Simulation summary

amorphous SiBCN network in which 8% of the atoms are hydrogen (simulation cell Si28B24N54C8H10), reaction Si-C + HF → Si-F + H-C of one molecule with one Si-C bond, one representative site, d(Si–C) = 1.96 Å, attacked Si bound to 3 N + 1 C, leaving C to 1 B + 3 Si, ∠Si–C–X = 80°, 108°, 134° by r²SCAN+rVV10 (remark: the glass is a bond-switching model; other bonds change too; this glass's gap and easiest reactions may be those of defects; the molecule splits at another bond first) -> ZPE correction to the reaction energy (from the gas-phase molecule and pristine glass) 0.16 eV
non-crystalline SiO2 with 4.1 surface OH groups per square nanometer, reaction [C5H13O2Si]* + Ru(dmbd)(CO)3 → [C5H13O2Si]Ru(dmbd)(CO)2* + CO (Ru(dmbd)(CO)3 = tricarbonyl(2,3-dimethylbutadiene)ruthenium) at a full inhibitor layer of trimethoxy(propyl)silane (bound by Si(nPr)(OMe)3 + H* → SiC5H13O2* + CH4O; 2.8 per nm²), less one molecule per cell,, lateral cell area: 1.45 nm² by r²SCAN+rVV10 (remark: not checked against measurements; an unconfirmed saddle; one patch of a glass that a learned potential made; the slab has a lower form) -> transition-state energy relative to the separated reactants 1.10 eV, activation barrier relative to the adsorbed state 2.00 eV
amorphous In2O3, In atom (bonded to 5 O at 2.04 to 2.21 Å), defect-free, quenched sample 2 by LAK on r²SCAN geometries (remark: such values missed their lab check, which had only other elements; a learned potential made the glass) -> C_Q(¹¹⁵In) -74 MHz
H ingress at the Al-terminated (100) face of RuAl, H coverage 1.4 × 10¹⁴ cm⁻², on-surface → subsurface (to 2.15 Å depth), lowest-energy site for each, w/o tunneling by RPBE + harmonic transition-state theory on rescaled rev-vdW-DF2 geometries and vibrations (remark: not checked against measurements) -> log₁₀ rate constant (s⁻¹) at 200 °C -1.1, log₁₀ rate constant (s⁻¹) at 300 °C 1.4, log₁₀ rate constant (s⁻¹) at 400 °C 3.1
amorphous In-Ga-Zn oxide (In:Ga:Zn = 1:3:6), O atom (bonded to 2 Ga and 2 Zn; 3.80 Å from the defect) at interstitial H (charge -1; as H on metal; nearest metals Ga at 1.7 Å, Zn at 1.8 Å, Ga at 2.2 Å, Ga at 2.6 Å and In at 3.5 Å) by r2SCAN meta-GGA (remark: not checked against measurements; a learned potential made the glass; usually not the lowest form at this charge; without the cell's charged background, about 0.2 eV higher per unit of positive charge; with the core hole its sign may differ) -> initial-state ΔBE(O 1s) vs. the O mean in the defect-free film 0.32 eV, O 1s binding energy shift in the initial-state approximation, relative to the same atom without the defect -0.14 eV
CH3CH2CH2CH3 adsorbed on Si-terminated Mo3Si(110) by r²SCAN+rVV10//rev-vdW-DF2 (remark: the same calculation in rev-vdW-DF2 missed its lab check on binding energies) -> harmonic Gibbs free energy of adsorption at 10 Pa and 200 °C 0.70 eV, harmonic Gibbs free energy of adsorption at 10 Pa and 300 °C 0.93 eV, harmonic Gibbs free energy of adsorption at 10 Pa and 400 °C 1.16 eV
a parallel bilayer of MoSi2N4 in AbBcBbA BcCaCcB stacking, sites lettered from the bottom, anions in capitals, doped by two symmetric gates, carriers at 300 K, atoms held fixed by rev-vdW-DF2 (remark: not checked against measurements) -> carrier density in layer 1 from the bottom normalized to the total of 3×10¹³ holes/cm² 0.60, carrier density in layer 2 from the bottom normalized to the total of 3×10¹³ holes/cm² 0.40, carrier density in layer 1 from the bottom normalized to the total of 1×10¹³ holes/cm² 0.73, carrier density in layer 2 from the bottom normalized to the total of 1×10¹³ holes/cm² 0.27, carrier density in layer 1 from the bottom normalized to the total of 0.3×10¹³ holes/cm² 0.87, carrier density in layer 2 from the bottom normalized to the total of 0.3×10¹³ holes/cm² 0.13
vapor-phase ligand metathesis of GeCl4 with SiH2Cl2 giving GeHCl3 and SiHCl3 by PBE0-D3(BJ)//ωB97X-D3(BJ) (remark: not checked against measurements) -> ΔH‡(298 K) relative to separated reactants on the singlet surface 148.8 kJ/mol
amorphous Si3N4 film surface with NH2 and NH site densities of 4.3 and 4.3 nm⁻², respectively, reaction [C2H3O2]* + WCl5 → Cl* + [C2H3O2]WCl4 at a full inhibitor layer of acetic acid (bound by AcOH + NH2* → C2H3O2* + NH3; 4.3 per nm²), cell footprint 1.16 nm², gas pressure set to 10 Pa by transition-state theory on r²SCAN+rVV10 (remark: not checked against measurements; its edge-sharing tetrahedra may be unusually reactive; one patch of a glass that a learned potential made; the slab has a lower form; with estimated vibrations) -> log10 of net reaction events per site per second at 250 °C, disregarding competing reactions -4.4, log10 of net reaction events per site per second at 400 °C, disregarding competing reactions -3.5, log10 of net reaction events per site per second at 550 °C, disregarding competing reactions -3.0
regular Si-Si bond with added H near the interface of Si4O5N2 on Si(001), 1.0 Å from interface 1 on the Si side by HISS (remark: one site in one model; the passivant doesn't stay bonded at the defect; the defect moves or rebonds away from this site; the same calculation in HSE06 missed its lab check) -> +1/0 trap level above the silicon valence band edge 1.18 eV
Ta(N(CH3)2)(NH2)* → Ta(NH2)* + N(CH3)2* on the N-terminated ε-TaN(10-11) surface by r²SCAN+rVV10//rev-vdW-DF2 (remark: the same calculation in rev-vdW-DF2 missed its lab check) -> barrier height from the adsorbed reactant to the transition state 1.12 eV
MoSi2 (moly disilicide) in I4/mmm, Al at an interstitial site by RPBE on r²SCAN geometries (remark: not checked against measurements; may not be converged with the cell's size; it pushes an atom of Si off its site) -> impurity formation energy of Al with μ_Al = E_bulk(Al) 4.84 eV